In4As2NP (Cm) | PET-MAD-S 1.6 (machine-learned potential) | bulk elastic modulus: 69 GPa
HfSi4C5 (P3m1) | SevenNet-0 (machine-learned potential) (remark: doubtful: the cell is unstable against strain in DFT) | bulk elastic modulus: 208 GPa